{"compound": "gas-phase reaction ZrCl(NMe2)3 → ZrCl(NMe2)2 + NMe2", "method": "PBE0-D3(BJ)", "remark": "not checked against measurements", "bond dissociation enthalpy at 298 K [kJ/mol]": 361.1, "reaction entropy at 298 K and 1 bar [J/(mol K)]": 196}
{"compound": "gas-phase reaction Hf(NMe2)2(OH)2 → Hf(NMe2)2(OH) + OH", "method": "CCSD(T)//PBE0-D3(BJ)", "remark": "not checked against measurements", "bond dissociation enthalpy at 298 K [kJ/mol]": 550.6}
{"compound": "gas-phase reaction SnCl4(NH2Me) → SnCl4 + MeNH2", "method": "CCSD(T)//PBE0-D3(BJ)", "remark": "not checked against measurements", "bond dissociation enthalpy at 298 K [kJ/mol]": 76.2}
{"compound": "gas-phase reaction Ga(allyl)Me2 → GaMe2 + allyl", "method": "ωB97M-V//PBE0-D3(BJ)", "remark": "not checked against measurements", "bond dissociation enthalpy at 298 K [kJ/mol]": 250.3, "Gibbs energy of reaction at 298 K and 1 bar [kJ/mol]": 202, "Gibbs energy of reaction at 500 K and 1 bar [kJ/mol]": 168, "Gibbs energy of reaction at 700 K and 1 bar [kJ/mol]": 134}
{"compound": "gas-phase reaction CoCp(CO)2 → CoCp(CO) + CO", "method": "CCSD(T)//PBE0-D3(BJ)", "remark": "a large T1 diagnostic", "bond dissociation enthalpy at 298 K [kJ/mol]": 177.3}
{"compound": "gas-phase reaction PH2(SiH3) → PH2 + SiH3", "method": "CCSD(T)//PBE0-D3(BJ)", "bond dissociation enthalpy at 298 K [kJ/mol]": 293.1}
{"compound": "gas-phase reaction TaMeCl4 → TaCl4 + Me", "method": "ωB97M-V//PBE0-D3(BJ)", "bond dissociation enthalpy at 298 K [kJ/mol]": 221.3, "Gibbs energy of reaction at 298 K and 1 bar [kJ/mol]": 174, "Gibbs energy of reaction at 500 K and 1 bar [kJ/mol]": 142, "Gibbs energy of reaction at 700 K and 1 bar [kJ/mol]": 110}
{"compound": "gas-phase reaction AsBr → As + Br", "method": "r2SCAN-D4//PBE0-D3(BJ)", "bond dissociation enthalpy at 298 K [kJ/mol]": 271.2}
{"compound": "gas-phase reaction RhCl(CO)2 → RhCl(CO) + CO", "method": "ωB97M-V//PBE0-D3(BJ)", "remark": "not checked against measurements; unsure, as CCSD(T) disagrees; spin-orbit coupling is treated only roughly", "bond dissociation enthalpy at 298 K [kJ/mol]": 166.5, "Gibbs energy of reaction at 298 K and 1 bar [kJ/mol]": 124, "Gibbs energy of reaction at 500 K and 1 bar [kJ/mol]": 95, "Gibbs energy of reaction at 700 K and 1 bar [kJ/mol]": 67}
{"compound": "the gas-phase reaction Nb(iPr)Cl4 → NbCl4 + iPr", "method": "PBE0-D3(BJ)", "remark": "not checked against measurements", "bond dissociation enthalpy at 298 K [kJ/mol]": 133.3, "reaction entropy at 298 K and 1 bar [J/(mol K)]": 191}
{"compound": "gas-phase reaction ZnMe2(C2H4) → ZnMe2 + C2H4", "method": "ωB97M-V//PBE0-D3(BJ)", "remark": "not checked against measurements; a ligand is only loosely held", "bond dissociation enthalpy at 298 K [kJ/mol]": 7.5, "Gibbs energy of reaction at 298 K and 1 bar [kJ/mol]": -21, "Gibbs energy of reaction at 500 K and 1 bar [kJ/mol]": -43, "Gibbs energy of reaction at 700 K and 1 bar [kJ/mol]": -66}
{"compound": "gas-phase reaction CHI3 → CI3 + H", "method": "r2SCAN-D4//PBE0-D3(BJ)", "bond dissociation enthalpy at 298 K [kJ/mol]": 358.1}
{"compound": "gas-phase reaction B(SiMe3)Cl2 → BCl2 + SiMe3", "method": "r2SCAN-D4//PBE0-D3(BJ)", "remark": "not checked against measurements", "bond dissociation enthalpy at 298 K [kJ/mol]": 340.5}
{"compound": "the gas-phase reaction NbOI3 → NbOI2 + I", "method": "CCSD(T)//PBE0-D3(BJ)", "remark": "not checked against measurements", "bond dissociation enthalpy at 298 K [kJ/mol]": 293.3}
{"compound": "gas-phase reaction Hf(NMe2)(OH)3 → Hf(OH)3 + NMe2", "method": "ωB97M(2)//PBE0-D3(BJ)", "remark": "not checked against measurements", "bond dissociation enthalpy at 298 K [kJ/mol]": 379.8}
{"compound": "gas-phase reaction SiH3(NsBu2) → SiH3 + NsBu2", "method": "r2SCAN-D4//PBE0-D3(BJ)", "remark": "not checked against measurements", "bond dissociation enthalpy at 298 K [kJ/mol]": 324.6}
{"compound": "gas-phase reaction InCl2(SH) → InCl2 + SH", "method": "PBE0-D3(BJ)", "remark": "not checked against measurements", "bond dissociation enthalpy at 298 K [kJ/mol]": 287.2, "reaction entropy at 298 K and 1 bar [J/(mol K)]": 146}
{"compound": "the gas-phase reaction TaO(NEtMe)3 → TaO(NEtMe)2 + NEtMe", "method": "PBE0-D3(BJ)", "remark": "not checked against measurements", "bond dissociation enthalpy at 298 K [kJ/mol]": 368.9, "reaction entropy at 298 K and 1 bar [J/(mol K)]": 209}
{"compound": "gas-phase reaction InH2(OiPr) → InH(OiPr) + H", "method": "ωB97M-V//PBE0-D3(BJ)", "remark": "not checked against measurements", "bond dissociation enthalpy at 298 K [kJ/mol]": 293.6, "Gibbs energy of reaction at 298 K and 1 bar [kJ/mol]": 261, "Gibbs energy of reaction at 500 K and 1 bar [kJ/mol]": 238, "Gibbs energy of reaction at 700 K and 1 bar [kJ/mol]": 215}
{"compound": "the gas-phase reaction Pt(guan)2 → Pt(guan) + guan", "system": "guan: N,N'-diisopropyl-2-dimethylamidoguanidinato", "method": "ωB97M-V//PBE0-D3(BJ)", "remark": "not checked against measurements", "bond dissociation enthalpy at 298 K [kJ/mol]": 455.9, "Gibbs energy of reaction at 298 K and 1 bar [kJ/mol]": 380, "Gibbs energy of reaction at 500 K and 1 bar [kJ/mol]": 329, "Gibbs energy of reaction at 700 K and 1 bar [kJ/mol]": 279}
{"compound": "gas-phase reaction SiF(OH)3 → Si(OH)3 + F", "method": "PBE0-D3(BJ)", "bond dissociation enthalpy at 298 K [kJ/mol]": 657.1, "reaction entropy at 298 K and 1 bar [J/(mol K)]": 141}
{"compound": "gas-phase reaction Ge(NH2)4 → Ge(NH2)3 + NH2", "method": "ωB97M(2)//PBE0-D3(BJ)", "remark": "not checked against measurements", "bond dissociation enthalpy at 298 K [kJ/mol]": 377.4}
{"compound": "the gas-phase reaction NbCl4(OH) → NbCl4 + OH", "method": "PBE0-D3(BJ)", "remark": "not checked against measurements", "bond dissociation enthalpy at 298 K [kJ/mol]": 335.4, "reaction entropy at 298 K and 1 bar [J/(mol K)]": 156}
{"compound": "gas-phase reaction CHF3 → CHF2 + F", "method": "PBE0-D3(BJ)", "bond dissociation enthalpy at 298 K [kJ/mol]": 514.6, "reaction entropy at 298 K and 1 bar [J/(mol K)]": 155}
{"compound": "gas-phase reaction HfCl2(NMe2)2 → HfCl(NMe2)2 + Cl", "method": "ωB97M(2)//PBE0-D3(BJ)", "remark": "not checked against measurements", "bond dissociation enthalpy at 298 K [kJ/mol]": 529.5}
{"compound": "gas-phase reaction La(dmap)3 → La(dmap)2 + dmap", "system": "dmap: 1-dimethylamino-2-propoxo", "method": "ωB97M(2)//PBE0-D3(BJ)", "remark": "not checked against measurements; the functionals disagree widely", "bond dissociation enthalpy at 298 K [kJ/mol]": 518.2}
{"compound": "the gas-phase reaction SnH3 → SnH2 + H", "method": "PBE0-D3(BJ)", "bond dissociation enthalpy at 298 K [kJ/mol]": 204.4, "reaction entropy at 298 K and 1 bar [J/(mol K)]": 104}
{"compound": "gas-phase reaction Mo(C2H4)(CO)5 → Mo(CO)5 + C2H4", "method": "PBE0-D3(BJ)", "remark": "this method missed its lab check", "bond dissociation enthalpy at 298 K [kJ/mol]": 118.0, "reaction entropy at 298 K and 1 bar [J/(mol K)]": 157}
{"compound": "gas-phase reaction Mg(acac)2(PH3) → Mg(acac)2 + PH3", "system": "acac: acetylacetonato", "method": "CCSD(T)//PBE0-D3(BJ)", "remark": "not checked against measurements; a ligand is only loosely held", "bond dissociation enthalpy at 298 K [kJ/mol]": 10.4}
{"compound": "gas-phase reaction GaF3(py) → GaF3 + pyridine", "system": "py: pyridine", "method": "ωB97M-V//PBE0-D3(BJ)", "remark": "this method missed its lab check", "bond dissociation enthalpy at 298 K [kJ/mol]": 166.5, "Gibbs energy of reaction at 298 K and 1 bar [kJ/mol]": 122, "Gibbs energy of reaction at 500 K and 1 bar [kJ/mol]": 89, "Gibbs energy of reaction at 700 K and 1 bar [kJ/mol]": 58}
{"compound": "gas-phase reaction Zr(iPr)(OMe)3 → Zr(OMe)3 + iPr", "method": "CCSD(T)//PBE0-D3(BJ)", "remark": "not checked against measurements", "bond dissociation enthalpy at 298 K [kJ/mol]": 262.1}
{"compound": "the gas-phase reaction Mg(C5Me5)2 → Mg(C5Me5) + C5Me5", "method": "r2SCAN-D4//PBE0-D3(BJ)", "remark": "not checked against measurements", "bond dissociation enthalpy at 298 K [kJ/mol]": 288.6}